DFT results

formula & symmetry & system & theory & remark & result \\
\hline
NiNb$_4$Ge & P4/mcc, #124 & - & r2SCAN+rVV10, for the best-conducting or the mean polarisation & above a zero of ε1 at 0.59 eV that is too damped to count & energy of the lowest plasmon for the best-conducting or the mean polarisation 19.29 eV \\
MnAs$_2$O$_6$ & P$\bar{3}$1m, #162 & - & HSE06 & - & highest vibration at Γ, without the longitudinal shift, in HSE06 761 cm⁻¹; strength of the strongest infrared line in HSE06 2774 km/mol per formula unit; strength per volume of all the infrared lines in HSE06 65.93 km/mol per Å³; share of the strongest infrared line in the strength of all, in HSE06 45 %; frequency of the strongest infrared line in HSE06 555 cm⁻¹ \\
Li$_4$ZnP$_2$O$_8$ & P2$_1$/c, #14 & temperature: 300 & Boltzmann equation in the hybrid HSE06 & - & mean width of the phonons, as a share of their frequency, at 300 K by the Boltzmann equation in HSE06 2.10 %; share of the lattice thermal conductivity that is tunnelling between modes at 300 K by the Boltzmann equation in HSE06 8.00 % \\
Ag$_3$Mo$_3$O$_{13}$As & P$\bar{1}$, #2 & - & HSE06 & - & formation energy -1.40 eV/atom \\
antiperovskite PbLa$_3$C & - & - & r2SCAN+rVV10 & - & volume 28.4 Å³/atom \\
NdO$_2$H$_2$F & P2$_1$/m, #11 & - & G₀W₀@r2SCAN & 4f levels left out & computed excess of the least direct gap over the band gap by G0W0, before the exciton 0.00 eV \\
Ga$_2$Ir & Cmcm, #63 & - & r2SCAN+rVV10 & - & shear modulus 87 GPa; Young's modulus 226 GPa \\
SnGa$_4$Sb$_2$Te & I$\bar{4}$2m, #121 & - & strained cells' levels (r2SCAN, without spin-orbit coupling) & - & electrons' deformation potential 8.0 eV \\
Nb$_2$Ra$_5$O$_{10}$ & Cmc2$_1$, #36 & - & r2SCANh & - & net magnetic moment 0.00 μB/atom \\
SnGe$_4$Te$_4$Se & R3m, #160 & - & phonons at Γ and the response to a field (r2SCAN+rVV10) & - & static permittivity, as AMSET was given it 84.2; polar phonon's effective energy 19 meV \\
ZnCaOS & P6$_3$mc, #186 & - & r2SCAN & - & lattice thermal conductivity in its best direction at 300 K by the Boltzmann equation in r2SCAN 7.63 W/(m K) \\
SrAg$_{2}$SiTe$_{4}$ & I222, #23 & - & HSE06 & - & computed band gap 0.15 eV \\
Nb$_2$LaKO$_7$ & Amm2, #38 & - & r2SCAN+rVV10 & - & formation energy -3.12 eV/atom \\
PbNi$_6$Y$_{12}$ (111) & Im$\bar{3}$, #204 & - & r2SCAN & - & work function 3.27 eV \\
ZrCaGe$_2$O$_7$ & C2, #5 & - & Boltzmann equation in the hybrid HSE06 & - & mean width of the phonons, as a share of their frequency, in HSE06 at 300 K 10.8 % \\
Ba2ScSbO6 & Fm-3m & - & Boltzmann equation in r2SCAN & - & ratio of the best direction's lattice thermal conductivity to the worst's at 300 K by the Boltzmann equation in r2SCAN 1.00; lattice thermal conductivity in its worst direction at 300 K by the Boltzmann equation in r2SCAN 8.98 W/(m K); mean width of the phonons, as a share of their frequency, in r2SCAN at 300 K 1.5 %; mean lattice thermal conductivity at 300 K by the Boltzmann equation in r2SCAN 8.98 W/(m K) \\